Computed values

| Formula | Symmetry | Functional | Calculated energy band gap [eV] |
|---|---|---|---|
| LiCa15In31GeO64 | R3m | HSE06 hybrid DFT | 3.28 |
| tetragonal Pd4S | #114 | HSE06 hybrid DFT | 0.00 |